compound & space group & theory & refractive index at long wavelengths & electronic permittivity & refractive index at 589 nm & birefringence at long wavelengths & birefringence at 589 nm & onset of direct absorption at 1 per μm [eV] \\
\hline
K2MnNp2Se6 & C2/m & r2SCAN+rVV10 shifted to the HSE06 gap & 2.40 & 5.76 & 2.59 & 0.343 & 0.784 & 1.90 \\